rev-vdW-DF2 predicts that the SiH$_2$/TiN(100) adsorption system with a bare substrate (coverage 0.86 per nm², intact) has a min. d(Si–N), adsorbate Si to surface N of 1.83 Å.
r2SCAN+rVV10 predicts that an O atom (bonded to C and Hf; one of 2 alike) of intact adsorbed Hf(OMe)4 on Mo(110)-(2×1)-O (θ = 1/2, 3-fold hollow sites) (coverage 0.89 per nm²) has an internuclear distance of the oxygen-carbon bond of 1.40 Å, an internuclear distance of the oxygen-hafnium bond of 1.92 Å and a z − z(top heavy atom of the adsorbate-free surface) of 3.0 Å.